formula	space group	case	method	remark	result
alpha-quartz SiO2	P3_221	P–vacancy defect pair (P_Si–V_Si), M_tot = 1 μ_B at q = -2, M_tot = 0 μ_B at q = -3, metastable state at q = -3	HISS	one charge is never the lowest (negative U); an unsure charge correction; such values missed their lab check	Franck–Condon shift d_FC in charge state -2, from the geometry of charge state -3 1.54 eV; Franck–Condon shift d_FC in charge state -3, from the geometry of charge state -2 1.97 eV
diamond cubic Si	Fd-3m	As on Si's site next to Pt on Si's site, net spin 1 μB at charge 0 and 2 μB at charge -1	DD-r²SCAN	the spin is unsure; such values missed their lab check	Franck–Condon shift d_FC in charge state 0, from the geometry of charge state -1 0.12 eV; Huang–Rhys factor on the q = 0 potential energy surface, starting from the q = -1 structure 5.8; ħω_eff, charge state q = 0, along the 0/-1 configuration coordinate 21 meV; Franck–Condon shift d_FC in charge state -1, from the geometry of charge state 0 0.12 eV; Huang–Rhys factor on the q = -1 potential energy surface, starting from the q = 0 structure 5.6; ħω_eff, charge state q = -1, along the 0/-1 configuration coordinate 21 meV
HfO2	Pca21	In on Hf's site, net spin 0 μB at charge -1 and 1 μB at charge -2	DD-r²SCAN	one charge is never the lowest (negative U); such values missed their lab check	Franck–Condon shift d_FC in charge state -1, from the geometry of charge state -2 1.36 eV; Huang–Rhys factor on the q = -1 potential energy surface, starting from the q = -2 structure 28; ħω_eff, charge state q = -1, along the -1/-2 configuration coordinate 43 meV; ħω_eff, charge state q = -2, along the -1/-2 configuration coordinate 32 meV; emission bandwidth at 0 K for hole capture by a center of charge -2 0.61 eV
alpha-Al2O3	R-3c	As on Al's site, net spin 0 μB at charge -2 and 1 μB at charge -3	DFT (r2SCAN)	one charge is never the lowest (negative U); from an extrapolated curve; such values missed their lab check	Franck–Condon shift d_FC in charge state -3, from the geometry of charge state -2 1.93 eV; Huang–Rhys factor on the q = -3 potential energy surface, starting from the q = -2 structure 43
hexagonal La2O3	P-3m1	N on O's site, net spin 0 μB at charge +1 and 1 μB at charge 0, in a metastable form at charge 0	hybrid DFT (HSE06)	one charge is never the lowest (negative U); such values missed their lab check	Franck–Condon shift d_FC in charge state +1, from the geometry of charge state 0 1.11 eV; Huang–Rhys factor on the q = +1 potential energy surface, starting from the q = 0 structure 45; ħω_eff, charge state q = +1, along the +1/0 configuration coordinate 20 meV; Franck–Condon shift d_FC in charge state 0, from the geometry of charge state +1 1.05 eV; Huang–Rhys factor on the q = 0 potential energy surface, starting from the q = +1 structure 43; ħω_eff, charge state q = 0, along the +1/0 configuration coordinate 20 meV
β-Si3N4	-	Ti–H defect pair (Ti_Si–H_i), total spin moment of 0 μB in the -1 charge state and 1 μB in the -2 charge state	DD-r²SCAN	such values missed their lab check	Franck–Condon shift d_FC in charge state -1, from the geometry of charge state -2 0.81 eV; Huang–Rhys factor on the q = -1 potential energy surface, starting from the q = -2 structure 11; ħω_eff, charge state q = -1, along the -1/-2 configuration coordinate 63 meV; Franck–Condon shift d_FC in charge state -2, from the geometry of charge state -1 0.81 eV; Huang–Rhys factor on the q = -2 potential energy surface, starting from the q = -1 structure 12; ħω_eff, charge state q = -2, along the -1/-2 configuration coordinate 61 meV
monoclinic ZrO2	P21/c	Ni on Zr's site, net spin 2 μB at charge -2 and 1 μB at charge -3	DFT (r2SCAN)	one charge would lose its carrier to a band; from an extrapolated curve; such values missed their lab check	Franck–Condon shift d_FC in charge state -3, from the geometry of charge state -2 1.31 eV
4H-SiC	P63mc	P on C's site next to Sc on Si's site, on the quasi-cubic site of C and the quasi-cubic site of Si, net spin 1 μB at charge +1 and 0 μB at charge 0	HISS	such values missed their lab check	Franck–Condon shift d_FC in charge state +1, from the geometry of charge state 0 0.46 eV; Huang–Rhys factor on the q = +1 potential energy surface, starting from the q = 0 structure 7.1; ħω_eff, charge state q = +1, along the +1/0 configuration coordinate 58 meV; Franck–Condon shift d_FC in charge state 0, from the geometry of charge state +1 0.50 eV; Huang–Rhys factor on the q = 0 potential energy surface, starting from the q = +1 structure 7.5; ħω_eff, charge state q = 0, along the +1/0 configuration coordinate 61 meV
β-Ga2O3	C2/m	Na on Ga's site, on the Ga site with 6 O neighbours at a mean 2.00 Å, net spin 0 μB at charge 0 and 1 μB at charge -1	hybrid DFT (HSE06)	a lower electronic state was found; such values missed their lab check	Franck–Condon shift d_FC in charge state 0, from the geometry of charge state -1 2.26 eV
HfZrO4	Pc	Si on Hf's site, net spin 1 μB at charge -1 and 0 μB at charge -2	hybrid DFT (HSE06)	such values missed their lab check	Franck–Condon shift d_FC in charge state -1, from the geometry of charge state -2 1.34 eV; Huang–Rhys factor on the q = -1 potential energy surface, starting from the q = -2 structure 29; ħω_eff, charge state q = -1, along the -1/-2 configuration coordinate 42 meV; Franck–Condon shift d_FC in charge state -2, from the geometry of charge state -1 1.01 eV; Huang–Rhys factor on the q = -2 potential energy surface, starting from the q = -1 structure 23; ħω_eff, charge state q = -2, along the -1/-2 configuration coordinate 37 meV
wurtzite AlN	P63mc	Si on Al's site next to a vacancy of Al, net spin 1 μB at charge -1 and 0 μB at charge -2, in a metastable form at charge -1	DD-r²SCAN	such values missed their lab check	Franck–Condon shift d_FC in charge state -1, from the geometry of charge state -2 0.83 eV; Huang–Rhys factor on the q = -1 potential energy surface, starting from the q = -2 structure 13; ħω_eff, charge state q = -1, along the -1/-2 configuration coordinate 55 meV; Franck–Condon shift d_FC in charge state -2, from the geometry of charge state -1 0.89 eV; Huang–Rhys factor on the q = -2 potential energy surface, starting from the q = -1 structure 14; ħω_eff, charge state q = -2, along the -1/-2 configuration coordinate 59 meV
rutile TiO2	-	Mg dopant on a Ti site (Mg_Ti), M_tot = 0 μ_B at q = 0, M_tot = 1 μ_B at q = -1, metastable state at q = -1	hybrid DFT (HSE06)	the same atoms are lower as another defect; one charge is never the lowest (negative U); depends on the cell's size; from an extrapolated curve; such values missed their lab check	Franck–Condon shift d_FC in charge state -1, from the geometry of charge state 0 0.90 eV; Huang–Rhys factor on the q = -1 potential energy surface, starting from the q = 0 structure 18
cubic GaAs	-	O–H defect pair (O_As–H_i), total spin moment of 0 μB in the +2 charge state and 1 μB in the +1 charge state	DFT (r2SCAN)	one charge is never the lowest (negative U); such values missed their lab check	Franck–Condon shift d_FC in charge state +2, from the geometry of charge state +1 0.47 eV; Franck–Condon shift d_FC in charge state +1, from the geometry of charge state +2 0.51 eV
alpha-GaN	-	Mn–Sn defect pair (Mn_Ga–Sn_Ga), total spin moment of 4 μB in the +1 charge state and 5 μB in the 0 charge state	hybrid DFT (HSE06)	such values missed their lab check	Franck–Condon shift d_FC in charge state +1, from the geometry of charge state 0 0.65 eV; Huang–Rhys factor on the q = +1 potential energy surface, starting from the q = 0 structure 12; ħω_eff, charge state q = +1, along the +1/0 configuration coordinate 48 meV; Franck–Condon shift d_FC in charge state 0, from the geometry of charge state +1 0.73 eV; Huang–Rhys factor on the q = 0 potential energy surface, starting from the q = +1 structure 14; ħω_eff, charge state q = 0, along the +1/0 configuration coordinate 48 meV